Simulation summary

Within r²SCAN+DMFT at 600 K with a fixed double counting, Fe₃Co (No. 123) is found to have a magnetic ions' share of the states at the poorer edge of the gap by DMFT, taken as 0 if there is no gap or a wide band sets it of 0.00 % and a mean lasting moment of the Fe atoms by DMFT of 1.92 μB. Within PBEsol+DMFT at 600 K with J = 0.85 eV and a fixed double counting, Mn2Fe5Al (P4/mmm) (j: 0.85, double counting: fixed, bands: pbesol, kelvin: 600) is found to have a magnetic ions' share of the states at the poorer edge of the gap by DMFT, taken as 0 if there is no gap or a wide band sets it of 0.00 %.